First-principles data

Task: estimate the PBEsol (partly with r2SCAN force constants) + T-matrix and Boltzmann transport result for P_Si in 4H-SiC (P6_3mc) (4H polytype, quasicubic silicon site, +1 charge state, defect density 1 × 10²⁰ cm⁻³, relaxation time approximation at 300 K without phonon-electron scattering) (remark: the same calculation in r2SCAN missed its lab check on dopants that give free carriers; the defect's scattering is probably a little low).
Answer: vibrational frequency below which modes carry 50% of the phonon heat flux 4.6 THz and MFP below which phonons contribute 50% of the lattice thermal conductivity 1000 nm

Task: estimate the r2SCAN + T-matrix and Boltzmann transport result for P_B in zinc-blende BN (1e20 neutral defects per cm³ at 300 K, in the relaxation time approximation) (remark: this method missed its lab check).
Answer: vibrational frequency below which modes carry 50% of the phonon heat flux 6.0 THz and MFP below which phonons contribute 50% of the lattice thermal conductivity 530 nm

Q: What does HSE06 (partly with r2SCAN force constants) + T-matrix and Boltzmann transport give for F_P in zinc-blende InP (charge state +2, off-center F, free-carrier scattering neglected, defect concentration 1×10²⁰ cm⁻³, 300 K, RTA) (remark: the same calculation in r2SCAN missed its lab check on dopants that give free carriers; the defect's scattering is probably a little low; rough, as a distortion around the defect is nearly unstable)?
A: The vibrational frequency below which modes carry 50% of the phonon heat flux is 0.75 THz and the MFP below which phonons contribute 50% of the lattice thermal conductivity is 610 nm.

Task: estimate the HSE06 (partly with r2SCAN force constants) + T-matrix and Boltzmann transport result for Ti_In in ZB InAs (charge state +1, free-carrier scattering neglected, defect concentration 1 × 10²⁰ cm⁻³, T = 300 K, RTA) (remark: the same calculation in r2SCAN missed its lab check on dopants that give free carriers; the defect's scattering is probably a little low).
Answer: vibrational frequency below which modes carry 50% of the phonon heat flux 0.98 THz and MFP below which phonons contribute 50% of the lattice thermal conductivity 390 nm

Task: estimate the HSE06 (partly with r2SCAN force constants) + T-matrix and Boltzmann transport result for interstitial Al in β-Si3N4 (P63/m) (charge +3, no free-carrier scattering, 1e20 defects/cm³, 300 K, relaxation-time approximation) (remark: the same calculation in r2SCAN missed its lab check on dopants that give free carriers; the defect's scattering is probably a little low; this method makes the pure crystal's conductivity far too high).
Answer: vibrational frequency below which modes carry 50% of the phonon heat flux 3.6 THz and MFP below which phonons contribute 50% of the lattice thermal conductivity 250 nm

Task: estimate the HSE06 (partly with r2SCAN force constants) + T-matrix and Boltzmann transport result for Si_i in B3 AlP (charge state +2, free-carrier scattering neglected, defect concentration 1 × 10²⁰ cm⁻³, T = 300 K, RTA) (remark: the same calculation in r2SCAN missed its lab check on dopants that give free carriers; the defect's scattering is probably a little low; rough, as an atom is too loosely held to be harmonic).
Answer: vibrational frequency below which modes carry 50% of the phonon heat flux 3.2 THz and MFP below which phonons contribute 50% of the lattice thermal conductivity 81 nm

Q: What does HSE06 (partly with r2SCAN force constants) + T-matrix and Boltzmann transport give for S_As in zinc-blende GaAs (charge state +1, free-carrier scattering neglected, defect concentration 1 × 10²⁰ cm⁻³, T = 300 K, RTA) (remark: the same calculation in r2SCAN missed its lab check on dopants that give free carriers; the defect's scattering is probably a little low)?
A: The vibrational frequency below which modes carry 50% of the phonon heat flux is 1.7 THz and the MFP below which phonons contribute 50% of the lattice thermal conductivity is 230 nm.

Q: What does PBEsol (partly with r2SCAN force constants) + T-matrix and Boltzmann transport give for O_Ge in α-Ge (q = -2, O relaxed off-site to a vacancy–interstitial-like geometry, no electron–phonon scattering, defect density 1e20 cm⁻³, T = 300 K, relaxation time approximation) (remark: the same calculation in r2SCAN missed its lab check on dopants that give free carriers; rough, as its electronic state depends on the k-points; the host's gap nearly or wholly closes in this functional; rough, as it relaxed to another structure than r2SCAN's; that move may be an artifact of one k-point; rough, as its distortion may be an artifact of one k-point)?
A: The vibrational frequency below which modes carry 50% of the phonon heat flux is 0.80 THz and the MFP below which phonons contribute 50% of the lattice thermal conductivity is 290 nm.

Q: What does HSE06 (partly with r2SCAN force constants) + T-matrix and Boltzmann transport give for O on P's site in zinc-blende BP (F-43m) (neutral, 1 unpaired electron, 1e20 defects/cm³, 300 K, relaxation-time approximation) (remark: the same calculation in r2SCAN missed its lab check; leaves out scattering by the defect's spin or reorientation; from a small supercell, whose images affect the defect strongly)?
A: The vibrational frequency below which modes carry 50% of the phonon heat flux is 4.1 THz and the MFP below which phonons contribute 50% of the lattice thermal conductivity is 650 nm.

Task: estimate the r2SCAN + T-matrix and Boltzmann transport result for N_i in c-Si (charge state +1, free-carrier scattering neglected, defect concentration 1 × 10²⁰ cm⁻³, T = 300 K, RTA) (remark: this method missed its lab check on dopants that give free carriers; rough, as an atom is too loosely held to be harmonic).
Answer: vibrational frequency below which modes carry 50% of the phonon heat flux 1.7 THz and MFP below which phonons contribute 50% of the lattice thermal conductivity 470 nm

Q: What does HSE06 (partly with r2SCAN force constants) + T-matrix and Boltzmann transport give for Y_C in diamond (C) (neutral charge state, 1 unpaired electron, defect concentration 1 × 10²⁰ cm⁻³, T = 300 K, RTA) (remark: the same calculation in r2SCAN missed its lab check; leaves out scattering by the defect's spin or reorientation; from a small supercell, whose images affect the defect strongly; rough, as an atom is too loosely held to be harmonic)?
A: The vibrational frequency below which modes carry 50% of the phonon heat flux is 11 THz and the MFP below which phonons contribute 50% of the lattice thermal conductivity is 130 nm.

Q: What does r2SCAN + T-matrix and Boltzmann transport give for La on Al's site in wurtzite AlN (P63mc) (neutral, 1e20 defects/cm³, 300 K, relaxation-time approximation) (remark: this method missed its lab check)?
A: The vibrational frequency below which modes carry 50% of the phonon heat flux is 6.8 THz and the MFP below which phonons contribute 50% of the lattice thermal conductivity is 50 nm.

Task: estimate the PBEsol (partly with r2SCAN force constants) + T-matrix and Boltzmann transport result for Mg_i in α-Al2O3 (R-3c) (charge state +2, free-carrier scattering neglected, defect concentration 1 × 10²⁰ cm⁻³, T = 300 K, RTA) (remark: the same calculation in r2SCAN missed its lab check on dopants that give free carriers; the defect's scattering is probably a little low).
Answer: vibrational frequency below which modes carry 50% of the phonon heat flux 4.1 THz and MFP below which phonons contribute 50% of the lattice thermal conductivity 62 nm

Q: What does PBEsol (partly with r2SCAN force constants) + T-matrix and Boltzmann transport give for Sb_P in cubic GaP (1e20 neutral defects per cm³ at 300 K, in the relaxation time approximation) (remark: the same calculation in r2SCAN missed its lab check)?
A: The vibrational frequency below which modes carry 50% of the phonon heat flux is 1.5 THz and the MFP below which phonons contribute 50% of the lattice thermal conductivity is 390 nm.

Task: estimate the HSE06 (partly with r2SCAN force constants) + T-matrix and Boltzmann transport result for Ni_i in zinc-blende AlSb (1e20 neutral defects per cm³ at 300 K, in the relaxation time approximation) (remark: the same calculation in r2SCAN missed its lab check).
Answer: vibrational frequency below which modes carry 50% of the phonon heat flux 1.2 THz and MFP below which phonons contribute 50% of the lattice thermal conductivity 490 nm

Task: estimate the r2SCAN + T-matrix and Boltzmann transport result for In_Ge in tetragonal GeO2 (charge state -1, free-carrier scattering neglected, defect concentration 1 × 10²⁰ cm⁻³, T = 300 K, RTA) (remark: this method missed its lab check on dopants that give free carriers; the defect's scattering is probably a little low).
Answer: vibrational frequency below which modes carry 50% of the phonon heat flux 3.9 THz and MFP below which phonons contribute 50% of the lattice thermal conductivity 63 nm